DFT results

1. EtCp adsorbed on Co/Si-terminated CoSi2(110): rev-vdW-DF2 net Bader charge on the adsorbate -0.58 e, work function change on adsorption (one adsorbate per 1.21 nm²) -0.73 eV, highest harmonic wavenumber of the adsorbate 3119 cm-1
2. pseudomorphic Re on single-layer MoS2, 1 ML coverage: r²SCAN+rVV10 work function 5.12 eV, shortest distance from the first layer to substrate S 2.29 Å, Bader charge per atom of the first layer 0.41 e, magnitude of the top layer's Hirshfeld spin moment per atom 0.00 μB, top layer's d-band centre relative to the Fermi level -1.12 eV
3. gas-phase dissociative ionization e⁻ + GaH(NEtMe) → GaH⁺ + NEtMe + 2 e⁻: PBE0-D3(BJ)//ωB97X-D3(BJ) (remark: not checked against measurements) thermochemical threshold energy at 0 K 9.96 eV
4. (111) surface of iridium with 25% of its fcc hollows occupied by oxygen in a 2×2 superstructure, Cl atom (bonded to Ta; Cl-Ta 2.28 Å; one of 2 alike) of intact adsorbed TaCl5, at a coverage of 0.98/nm²: RPBE ΔSCF on r²SCAN+rVV10 geometries (remark: its lab check passed, but had no case like this; at best metastable, as a reacted form is lower; a bond of the surface opens) core-level Cl 2p3/2 binding energy (from the Fermi level, calibrated to one measured line) 198.27 eV
5. GaAs [No. 216], Mg substituting for Ga at an intrinsic stacking fault (ISF) on (111), charge state -1: HSE06 on r²SCAN geometries (VASP) (remark: not checked against measurements; uncertain by about 0.005 eV from the potential step across the fault) segregation energy (on the site nearest the fault plane, negative if bound, from the side of the polar fault on which the guest's energy is lower) -0.041 eV
6. amorphous HfO2 surface bearing 6.7 OH groups per nm², reaction Mo(CO)6 → Mo(CO)5* + CO, 1.19 nm² surface unit cell, gas-phase pressure of 10 Pa: transition-state theory on rev-vdW-DF2//r²SCAN+rVV10 (remark: this method missed its lab check on sticking probabilities; one patch of a glass that a learned potential made) Arrhenius activation energy of the reaction from the adsorbed state (250 °C) 1.11 eV, log10 of the rate constant of the reaction from the adsorbed state in s⁻¹ (250 °C) 2.1, log10 of the reverse rate constant in s⁻¹ (250 °C) 7.9, log10 of the reaction probability per collision (250 °C) -10.4
7. Ru [P63/mmc], Mg on Ru's site at the I2 stacking fault on (0001): r2SCAN (remark: not checked against measurements; the reference site may not be converged) segregation energy (on the site nearest the fault plane, negative if bound) -0.559 eV
8. CH3CH2CH2CH2 adsorbate on the Al/Ni-terminated NiAl(110) facet: r²SCAN+rVV10//rev-vdW-DF2 (remark: the same calculation in rev-vdW-DF2 missed its lab check) formation energy (against CH4(g) and H2(g)) 2.86 eV
9. CaSi2 [No. 166], carbon interstitial (C_i): PBEsol (remark: not checked against measurements; a host atom left its site as it relaxed) formation energy relative to that of C's most stable site (extreme Ca-rich limit, where a native defect costs no energy) 1.91 eV, formation energy relative to that of C's most stable site (extreme Si-rich limit, where a native defect costs no energy) 0.51 eV, formation energy relative to that of C's most stable site (chemical potentials midway between their two extremes) 1.21 eV
10. bare (110) face of RuAl, N atom (in C4H12N2Si; bonded to 2 C and Si) of reacted SiH2(NMe2)2 (split into C4H12N2Si (on Al and Ru) and 2 × H (on Ru)), at a coverage of 1.00/nm²: r²SCAN ΔSCF on r²SCAN+rVV10 geometries (remark: its lab check passed, but had no case like this; other products may be lower) core-level N 1s binding energy (from the Fermi level, calibrated to one measured line) 398.22 eV
11. freestanding ZrO2 membrane with (011) faces and 8 cation layers, derived from the polar oIII polymorph (Pca2_1), polarization along c, 1 F⁻ adsorbed on the positive surface and 1 H⁺ on the negative surface per 38 Å² cell: r²SCAN+rVV10 (remark: not checked against measurements; sensitive to the arrangement of H; the k-mesh can miss a band edge) electron affinity (from the bulk band edge, polarization's positive face) 4.11 eV, electron affinity (from the bulk band edge, polarization's negative face) 1.73 eV
12. initially bare Si(111), with adatoms and rest atoms (2×2), after adsorbing 15.6 H per nm², reaction H(g) → H(surface), 1.53 nm² cell: RPBE//r²SCAN+rVV10 (remark: r2SCAN+rVV10 missed its lab check on metals; a rebuilt layer, which a real surface needn't reach) mean reaction energy (from zero up to this coverage) -2.66 eV